Computed values

Compound & Symmetry & System & Functional & Remark & Result \\
\hline
Au2Cu8Si & C2/m & (100) surface, 6.3 Å film & DFT (PBEsol) & - & work function φ 4.73 eV \\
Cd3Se2Te & Cc & (010) surface, 3.8 Å film & HSE06 hybrid DFT & - & surface energy per unit area 0.20 J m⁻² \\
MnCr$_5$Ta$_6$ & Immm, #71 & (001) surface, d$_{slab}$ = 19.4 Å & r2SCAN meta-GGA & - & surface energy per unit area 3.10 J m⁻² \\
InMg$_2$NaSe$_4$ & I$\bar{4}$2m, #121 & substitutional Pb on the In site, substituted fraction x = 1/5 & r2SCAN meta-GGA & - & total magnetization of the cell 1 μ_B; largest local spin magnetic moment μ$_{spin}$ 0.146 μ_B \\
GaInBAs$_3$ & P1, #1 & neutral In-on-Ga antisite (site 1 of 2), relative to the pure elements, supercell of 24 atoms & r2SCAN meta-GGA & - & defect formation enthalpy ΔH$_f$ 0.22 eV \\
Al$_2$In$_5$P$_7$ & P1, #1 & substitutional Ga on the In site (site 3 of 5), substituted fraction x = 1/10 & SCAN0 & doubtful: the cell isn't fully relaxed & computed largest gap near E$_F$ 3.096 eV; computed E$_{LUMO}$ − E$_{HOMO}$ 3.096 eV \\
MnAs2F12 & - & neutral F vacancy (site 5 of 6) in a sheet, 45-atom cell, from the pure elements & HSE06 hybrid DFT & doubtful: it includes the strain energy of another functional's geometry & defect formation enthalpy ΔH$_f$ 4.33 eV \\
Ga$_2$RhLi & Fm$\bar{3}$m, #225 & substitutional Ir on the Rh site, substituted fraction x = 1/8 & r2SCAN meta-GGA & - & unit-cell parameter a 6.009 Å; avg. dopant–NN distance (8 neighbors) 2.612 Å; lattice volume change on a per-atom basis 0.107 % \\
TiZrO$_4$ & P2/c, #13 & - & r2SCAN meta-GGA & - & average distance d$_{avg}$ from Zr to the 8 nearest atoms 2.220 Å \\
AlGaBAs$_3$ & Cm, #8 & (010) surface, d$_{slab}$ = 5.6 Å & r2SCAN meta-GGA & - & EA 4.93 eV \\
BiSn$_2$In$_2$Sb & P$\bar{4}$m2, #115 & - & rMS-RPBEl & - & energy of mixing ΔE$_{mix}$ (reference states: InSnBi and InSnSb, both in space group F$\bar{4}$3m) -0.753 meV atom⁻¹ \\
AlGaCa$_6$ & I4/mmm, #139 & (100) surface, d$_{slab}$ = 5.2 Å & HSE06 hybrid DFT & doubtful & average DOS within approximately ±0.2 eV of the Fermi level 0.656 states/eV per atom \\
MoTiS$_3$Te & P3m1, #156 & substitutional In on the Mo site (next to 6 S), substituted fraction x = 1/6 & rev-vdW-DF2 & - & substitutional energy 3.64 eV \\
CuNiCo$_2$ & P3m1, #156 & (11$\bar{2}$0) surface, d$_{slab}$ = 7.4 Å & DFT (PBEsol) & - & net magnetic moment μ 0.98 μB/atom \\
Pd$_3$WTi$_2$Ge$_3$ & Amm2, #38 & - & DFT (PBEsol) & - & average DOS within approximately ±0.4 eV of the Fermi level 0.744 states/eV per atom \\
CoFe$_4$Si & - & (101)-cut slab, ~11 Å thick, indexed on the ordered crystal's axes & r2SCAN meta-GGA & - & net magnetic moment μ 2.00 μB/atom \\
B1 GaN & - & substitutional Sb on the Ga site, substituted fraction x = 1/27 & DFT (PBEsol) & - & substitutional energy 2.51 eV \\
PtNi3 & I4/mmm & (100) surface, 7.2 Å film & HSE06 hybrid DFT & doubtful: the cells may be in different spin or electronic states, so their differences needn't come from the stated change & work function φ 4.49 eV \\
Al$_6$P$_5$Sb & C2, #5 & neutral vacancy on the Al sublattice (site 3 of 3), 36-atom supercell & r2SCAN meta-GGA & - & mean outward relaxation of the nearest neighbours around the defect 0.170 Å; maximum host-atom displacement 0.876 Å \\
Cu3Au-type Pt$_3$Mg & - & (111) surface, d$_{slab}$ = 6.8 Å & HSE06 hybrid DFT & doubtful: it includes the strain energy of another functional's geometry & surface energy per unit area 1.68 J m⁻² \\
Al$_3$InB$_2$As$_6$ & P1, #1 & substitutional Hg on the B site (site 1 of 2), substituted fraction x = 1/4 & DFT (PBEsol) & doubtful: a reported test of magnetic order or of stability may not show what is said of it & substitutional energy -0.88 eV \\
MnRh5In4 & P4/mmm & - & HSE06 hybrid DFT & doubtful: it includes the strain energy of another functional's geometry & heat of formation -0.67 eV/atom \\
AlPt$_2$Y & P6$_3$/mmc, #194 & - & DFT (PBEsol) & - & computed band gap E$_g$ 0.00 eV \\
Bi$_2$Cs$_4$O$_5$ & Cm, #8 & - & DFT (PBEsol) & - & maximum zone-centre vibrational frequency of the computational cell 617.0 cm-1 \\
Nb$_3$Ta$_3$AsP$_5$ & Cm, #8 & neutral P-on-Ta antisite (site 1 of 3), relative to the pure elements, supercell of 36 atoms & r2SCAN meta-GGA & - & defect formation enthalpy ΔH$_f$ 4.33 eV \\
Zr2PS2 & R-3m & C substituting for S, 1 in 14 & r²SCAN+SOC & doubtful: it includes the strain energy of another functional's geometry & substitutional energy 3.53 eV \\
TaRh2 & Pnma & (001) surface, 12.3 Å film & r²SCAN+SOC & - & average DOS within approximately ±0.2 eV of the Fermi level 0.526 states/eV per atom \\
Ti$_5$P$_3$ & P6$_3$/mcm, #193 & neutral vacancy on the Ti sublattice (5-fold site), P-rich environment, 32 atoms per supercell & HSE06 hybrid DFT & doubtful: it includes the strain energy of another functional's geometry & defect formation enthalpy ΔH$_f$ 0.18 eV \\
Mn$_2$PtNi$_5$La$_4$Si$_8$ & I$\bar{4}$2m, #121 & - & DFT (PBEsol) & - & V/N 16.1 Å3/atom \\
D022 Al$_3$Ta & - & substitutional Zr on the Ta site, substituted fraction x = 1/9 & r2SCAN meta-GGA & - & average DOS within approximately ±0.4 eV of the Fermi level 0.185 states/eV per atom \\
FeInF$_3$ & Pm$\bar{3}$m, #221 & substitutional Cr on the Fe site, substituted fraction x = 1/7 & HSE06 hybrid DFT & - & total magnetization of the cell 27.7 μ_B; largest local spin magnetic moment μ$_{spin}$ 3.627 μ_B \\
GaIn$_7$P$_4$As$_4$ & R3m, #160 & neutral native P interstitial, relative to the pure elements, supercell of 48 atoms & r2SCAN meta-GGA & - & defect formation enthalpy ΔH$_f$ 2.60 eV \\